Simulation summary

r2SCAN predicts that cubic Rb$_2$NaNiF$_6$ (Fm$\bar{3}$m, no. 225) (remark: doubtful: the run may have ended in a false, metastable or unconverged electronic or spin state) has a volume per atom of 14.7 Å³ per atom.